DFT results

1. BaPdP (P63/mmc, no. 194), (11-20) slab, 4.2 Å slab: r2SCAN+SOC surface energy 0.8 J/m2
2. Ta4Mn (I4/m), (101) surface, 8.6 Å film: r2SCAN surface energy 3.2 J/m2